{"formula": "Cd2RhF8", "sg": "#12", "xc": "DFT (r2SCAN)", "DOS effective mass md* of the conduction band [m0]": 7.3, "conduction-band effective DOS at room temperature [cm⁻³]": 5e+20, "energy difference from the first conduction band to the next with the same spin [eV]": 2.03, "spin splitting between the conduction band edges [eV]": 1.74, "effective mass of holes [m0]": 30, "density-of-states mass md* for holes [m0]": 16}
{"formula": "RbBeVO4", "sg": "#33", "xc": "DFT (r2SCAN)", "DOS effective mass md* of the conduction band [m0]": 4.2, "conduction-band effective DOS at room temperature [cm⁻³]": 2.1e+20, "energy separation between the two lowest conduction bands [eV]": 0.00, "effective mass of holes [m0]": 7.6, "density-of-states mass md* for holes [m0]": 15, "effective density of states in the valence band at room temperature [cm⁻³]": 1.4e+21}
{"formula": "LiCe2GaS5", "sg": "Cmc21", "xc": "DFT (r2SCAN)", "DOS effective mass md* of the conduction band [m0]": 0.80, "conduction-band effective DOS at room temperature [cm⁻³]": 1.8e+19, "energy difference from the first conduction band to the next with the same spin [eV]": 0.20, "spin splitting between the conduction band edges [eV]": 0.18, "effective mass of holes [m0]": 41, "density-of-states mass md* for holes [m0]": 13}
{"formula": "NaAs", "sg": "#19", "xc": "DFT (r2SCAN)", "DOS effective mass md* of the conduction band [m0]": 0.43, "conduction-band effective DOS at room temperature [cm⁻³]": 7.1e+18, "energy separation between the two lowest conduction bands [eV]": 0.37, "effective mass of holes [m0]": 0.84, "density-of-states mass md* for holes [m0]": 1.2, "effective density of states in the valence band at room temperature [cm⁻³]": 3.5e+19}
{"formula": "SrHgRe2O8", "sg": "#12", "xc": "r²SCAN+rVV10", "DOS effective mass md* of the conduction band [m0]": 2.8, "conduction-band effective DOS at room temperature [cm⁻³]": 1.2e+20, "energy separation between the two lowest conduction bands [eV]": 0.00, "effective mass of holes [m0]": 7.5, "density-of-states mass md* for holes [m0]": 5.1, "effective density of states in the valence band at room temperature [cm⁻³]": 2.9e+20}
{"formula": "K2Pt(SH)6", "sg": "#147", "xc": "r²SCAN+rVV10", "DOS effective mass md* of the conduction band [m0]": 2.9, "conduction-band effective DOS at room temperature [cm⁻³]": 1.2e+20, "energy separation between the two lowest conduction bands [eV]": 0.37, "effective mass of holes [m0]": 9.1, "density-of-states mass md* for holes [m0]": 16, "effective density of states in the valence band at room temperature [cm⁻³]": 1.7e+21}
{"formula": "MgHg2Se3", "sg": "#44", "xc": "r²SCAN+rVV10", "DOS effective mass md* of the conduction band [m0]": 0.068, "conduction-band effective DOS at room temperature [cm⁻³]": 4.5e+17, "energy separation between the two lowest conduction bands [eV]": 3.01, "effective mass of holes [m0]": 0.60, "density-of-states mass md* for holes [m0]": 1.0, "effective density of states in the valence band at room temperature [cm⁻³]": 2.7e+19}
{"formula": "YbYGe2O7", "sg": "#5", "xc": "DFT (r2SCAN)", "DOS effective mass md* of the conduction band [m0]": 13, "conduction-band effective DOS at room temperature [cm⁻³]": 1.2e+21, "energy difference from the first conduction band to the next with the same spin [eV]": 3.02, "spin splitting between the conduction band edges [eV]": 3.11, "effective mass of holes [m0]": 44, "density-of-states mass md* for holes [m0]": 18}
{"formula": "ZrW2O8", "sg": "Pmn21", "xc": "DFT (r2SCAN)", "DOS effective mass md* of the conduction band [m0]": 0.90, "conduction-band effective DOS at room temperature [cm⁻³]": 2.1e+19, "energy separation between the two lowest conduction bands [eV]": 0.32, "effective mass of holes [m0]": 4.2, "density-of-states mass md* for holes [m0]": 6.7, "effective density of states in the valence band at room temperature [cm⁻³]": 4.3e+20}
{"formula": "Cs2CrVBr6", "sg": "#12", "xc": "r²SCAN+U+rVV10", "DOS effective mass md* of the conduction band [m0]": 18, "conduction-band effective DOS at room temperature [cm⁻³]": 1.9e+21, "energy difference from the first conduction band to the next with the same spin [eV]": 1.46, "effective mass of holes [m0]": 9.7, "density-of-states mass md* for holes [m0]": 7.6, "effective density of states in the valence band at room temperature [cm⁻³]": 5.3e+20}
{"formula": "C13H16N4O5", "sg": "#9", "xc": "r²SCAN+rVV10", "DOS effective mass md* of the conduction band [m0]": 18, "conduction-band effective DOS at room temperature [cm⁻³]": 1.9e+21, "energy separation between the two lowest conduction bands [eV]": 0.00, "effective mass of holes [m0]": 12, "density-of-states mass md* for holes [m0]": 8.9, "effective density of states in the valence band at room temperature [cm⁻³]": 6.7e+20}
{"formula": "Sr6Bi2PN", "sg": "P21/c", "xc": "r²SCAN+rVV10", "DOS effective mass md* of the conduction band [m0]": 0.13, "conduction-band effective DOS at room temperature [cm⁻³]": 1.2e+18, "energy separation between the two lowest conduction bands [eV]": 0.13, "effective mass of holes [m0]": 0.59, "density-of-states mass md* for holes [m0]": 0.65, "effective density of states in the valence band at room temperature [cm⁻³]": 1.3e+19}